HfAl [Cmcm], C at a vacancy of Al near Al on Hf's site by RPBE (remark: not checked against measurements) -> formation energy relative to that of interstitial C next to a vacancy of Hf -0.21 eV